Calculated properties

Crystal  Symmetry  System  Method  Remark  Result
reaction Zr(CH3)* → Zr* + CH3* on Al-terminated D023-ZrAl3(110)  -  -  rev-vdW-DF2  the saddle has no imaginary mode on a rigid slab  d(Zr–C) at the transition state for the bond being cleaved 4.23 angstrom; net charge on the adsorbate at the saddle point (Bader partitioning) -0.19 e; ZPE(TS) − ZPE(reactant state) 0.05 eV
α-quartz SiO2  -  pair made of a zirconium dopant on a silicon site and an arsenic dopant on a silicon site, total spin moment of 1 μB in the 0 charge state and 0 μB in the -1 charge state  r2SCAN + one-dimensional multiphonon theory with HSE06 coupling  one charge is never the lowest (negative U); from an extrapolated curve; other routes probably dominate; such values missed their lab check badly, and real capture can be far faster  σ_p (direct multiphonon, 300 K, q = -1) 1.3e-16 cm²
gaseous IrClBr  -  name: bromochloroiridium  binary-encounter-Bethe (BEB) theory on G0W0 levels//ωB97X-D3(BJ)  not checked against measurements  k_ion (Maxwellian electrons, k_BT = 2 eV) 3.8e-16 m³/s; k_ion (Maxwellian electrons, k_BT = 3 eV) 3.2e-15 m³/s; k_ion (Maxwellian electrons, k_BT = 5 eV) 2.1e-14 m³/s; k_ion (Maxwellian electrons, k_BT = 10 eV) 1e-13 m³/s
reconstructed a-InGaZnO4 surface with OH, further modified with 3.4 HF per nm²  -  recoil ejection of Zn from the surface, Zn kicked along the outward surface normal, bonded by 3 Zn-O and 1 Zn-F bonds, 1.29 Å beneath the topmost atom, 1.16 nm² supercell, T = 0 K  PBEsol on r2SCAN geometries  not checked against measurements; a learned potential made the glass  energy required to fully detach neutral Zn without re-optimisation of any atomic positions 8.43 eV
bare Ir(111) surface  -  band of the symmetric C-H stretch of CH3 bonded to Ir (one mode per cell) at the reacting site before the step Me* → CH2* + H* (earlier: Me is adsorbed alone), 1.0 nm² surface cell  r2SCAN+rVV10  not checked against measurements  surface-normal component of the infrared intensity per cell 4.5 km/mol
interstitial O near the interface of amorphous La2O3 on amorphous SiO2  -  4.4 Å into the amorphous La2O3 from interface 1, bonded to 2 La + 1 Si at charge +2, bonded to 2 La + 1 Si at charge -2  TASK  one site in one model; includes a wider rearrangement of the stack; the defect moves or rebonds away from this site; its depth differs with its charge; the same calculation in HSE06 missed its lab check  ε(0/-2) − E_VBM, a-La2O3 0.95 eV
BCl3 on clean NiO(100)  -  coverage 0.73 × 10¹⁴ cm⁻², molecular state  HSE06-D3//r2SCAN+rVV10  not checked against measurements; no Hubbard U  electronic adsorption energy ΔE_ads, exothermic negative -2.46 eV
gas-phase oxidative addition Ir(MeCp) + H2S → IrH(MeCp)(SH)  -  -  ωB97X-D3(BJ)  -  Ir Hirshfeld charge (product) 0.07 e
amorphous In-Ga-O with In:Ga = 1:2  -  O atom (neighbours Ga at 1.88 Å (which has 4 O), Ga at 1.96 Å (6 O), Ga at 2.12 Å (4 O), In at 2.24 Å (6 O); 2.52 Å from the defect) at an O vacancy holding two H (charge 0; as two H on metals; the missing O was bonded to 3 Ga; nearest metals Ga at 1.9 Å, Ga at 2.3 Å, Ga at 2.4 Å, Ga at 2.9 Å and Ga at 3.0 Å)  HSE06 ΔSCF on r2SCAN geometries  not checked against measurements; a learned potential made the glass  O 1s BE shift vs. mean O BE of the defect-free film -0.10 eV
CH3CH2OH(ads) → CH3CH2O(ads) + H(ads) on Me-amd-precovered (2.5 nm⁻²) Rh(111)  -  1.57 nm² cell, Me-amd: N,N'-dimethylacetamidinate  rev-vdW-DF2  -  d(O–H) at the transition state for the bond being cleaved 1.54 angstrom; absolute value of the transition-state imaginary frequency, frozen slab 414 cm⁻¹; net charge on the adsorbate at the saddle point (Bader partitioning) -0.35 e; ZPE(TS) − ZPE(reactant state) -0.21 eV
cubic Au  Fm-3m  free-standing (111) nanofilm (thickness 0.71 nm), 3-atomic-layer slab, ordered Cl adsorption on the top side at a coverage of 6.8 × 10¹⁴ atoms/cm²  PBEsol on rescaled r2SCAN geometries  this method missed its lab check on elements' work functions  average work function of the top and bottom surfaces 5.67 eV
α-quartz GeO2  P3_121  titanium dopant on a germanium site, charge +1, spin 1/2, about C1 symmetry, nucleus: Ti with 4 O at 1.76 to 1.99 Å, part of the defect, 1.99 Å from the atom with the most spin  r2SCAN on HSE06 geometries  a lower, rearranged state exists  net unpaired spin inside the atomic Voronoi polyhedron -0.044 electrons
NiSi(010) (clean surface, Pnma indexing, b = shortest axis)  -  C atom (bonded to H and 2 C, and to Si of the surface) of intact adsorbed RuCp2, coverage = 0.89/nm2  PBEsol ΔSCF on r2SCAN+rVV10 geometries  its lab check passed, but had no case like this; the thin slab distorts; the surface is metastable, as it has a lower form; partly dissociated, with a bond stretched by over 18%  C 1s BE (vs. E_F, one-point calibration to experiment) 284.40 eV
reaction Ru(dmbd)(CO)3* → Ru(CO)3* + dmbd* on Al-terminated RuAl(100) precovered with 1.9 CH3CH(CH2)CH3 per nm²  -  1.61 nm² cell, dmbd: 2,3-dimethylbutadiene  optB88-vdW//rev-vdW-DF2  the same calculation in rev-vdW-DF2 missed its lab check on clean surfaces' barriers; DFT didn't follow the whole path; the clean surface's value is doubtful  transition-state energy relative to that on the clean surface, both referenced to the gas phase -0.27 eV
V_N–F complex near the Si3N4/polar GaN interface  -  a-Si3N4/GaN(0001) Ga-face, interface 1, 1.5 Å into the a-Si3N4  HISS  one site in one model; the defect moves or rebonds away from this site; not checked against measurements  reaction energy ΔE of passivation by atom exchange with F2 molecules, for a Fermi level in the middle of the GaN band gap (ΔE < 0 if exothermic) -4.31 eV; reaction energy for defect + HF → passivated defect + 1/2 H2 (negative if exothermic), Fermi level at midgap of GaN -1.27 eV
third intermediate in the aqueous cleavage of the Si-N bond of Si(NH2)(OH)2-NHSiH3 (a cluster model of silicon nitride) by HF2⁻ with NH4⁺  -  3 further explicit waters, etchant at 1 mol/L, its parts already together, associative path; at this point: adduct  ωB97M-V/SMD//B3LYP-D4  -  Wiberg index of the scissile Si–N bond to the leaving group 0.40; IAO atomic charge at the Si centre 1.85 e; leaving-nitrogen IAO charge -0.94 e; Si-F Wiberg bond order (new bond) 0.55
a single In adatom on bare MgO(100)  -  -  rev-vdW-DF2  the same calculation in r2SCAN+rVV10 missed its lab check on metal adatoms  adsorption energy relative to the free atom (negative = bound) -0.710 eV
reaction Si2H6* + F* → SiH3SiH2* + HF* on Si-terminated PtSi(011) (axes b < a < c) precovered with 5.1 F per nm²  -  supercell area of 1.58 nm²  optB88-vdW//rev-vdW-DF2  the same calculation in rev-vdW-DF2 missed its lab check on clean surfaces' barriers; it may split as it lands; the surface itself rearranges; only an estimate, as no saddle converged  energy barrier measured from the isolated adsorbed reactants 1.91 eV
fcc Cu with interstitial H at its Σ5 (210)[001] symmetric tilt grain boundary  -  one hydrogen atom for every 0.14 nm² of grain boundary, elongated normal to it at 0 K with transverse dimensions constrained, 30-site bicrystal of least width 3.6 Å, boundaries separated by 12 Å, strain based on the clean bicrystal's length, positive values tensile  DFT-PBEsol  -  tensile stress at 0% strain -2.1 GPa; tensile stress at 3% strain 3.6 GPa; tensile stress at 6% strain 8.3 GPa; tensile stress at 9% strain 12.1 GPa; tensile stress at 12% strain 15.0 GPa; tensile stress at 15% strain 17.0 GPa
initially clean (10-10) surface of GaN after 1.0 N per nm² have each been replaced by 3 F  -  removal of one surface atom as GaF3(g), 0.99 nm² supercell  HSE06//r2SCAN+rVV10  not checked against measurements; an upper bound  ΔE_removal at the most favorable site found, with any ligands drawn from the surface 5.98 eV
Ni(dmap) adsorbed on Al/Ni-terminated NiAl(110) precovered with 5.3 Al(CH3) per nm²  -  0.94 nm² cell, dmap: 1-dimethylamino-2-propoxide  rev-vdW-DF2  -  total net Bader charge summed over the adsorbate atoms -1.08 e; change in work function due to adsorption -0.68 eV; harmonic ν_max of the adsorbate 3082 cm⁻¹
gas-phase abstraction reaction of VOCl3 with CH3 to give VOCl2 and CH3Cl  -  -  CCSD(T)//ωB97X-D3(BJ)  the same calculation in ωB97M-V missed its lab check on activation energies; its basis overbinds saddles with such heavy atoms, so the barrier is probably too low  activation enthalpy ΔH‡ at 298 K for the doublet pathway from isolated reactants 23.3 kJ/mol
HfZrO4  Pc  Ga on Hf's site next to a vacancy of O, polar orthorhombic phase, Hf and Zr in alternate (001) planes, charge -2, spin 1/2, on the O site with 2 Hf and 1 Zr at a mean 2.11 Å, about C1 symmetry, nucleus: O with 2 Zr at 2.10 to 2.15 Å and 1 Hf at 2.14 Å, 4.08 Å from the atom with the most spin  DFT-HSE06  -  isotropic hyperfine parameter a for ¹⁷O -13.3 MHz; anisotropic ¹⁷O hyperfine coupling constant b (A∥ = a + 2b) -1.74 MHz; ¹⁷O quadrupolar coupling constant C_Q -1.26 MHz; asymmetry of the EFG tensor 0.65; net unpaired spin inside the atomic Voronoi polyhedron 0.014 electrons; atomic s spin population ρ_s (PAW sphere) 0.001 electrons
Pt(111)/Pca2_1-Hf0.5Zr0.5O2(111)/Pt(111) junction in short circuit  -  6 cation planes thick, ordered alloy, fcc Pt strained to fit the film, abrupt single-domain model, polarization counted from cubic fluorite, with W in place of all the outermost cations and 1 O added for each outermost cation at its top interface, polarized away from the top interface, at the interface that the polarization points toward  r2SCAN+rVV10  not checked against measurements; an electrode reconstructed; the film became distorted at an interface  surface density of contacts between the film's Zr and the electrode's Pt 15.5 per nm²; min. contact length (film Zr to electrode Pt) 2.85 angstrom; average Zr(film)–Pt(electrode) contact distance 3.32 angstrom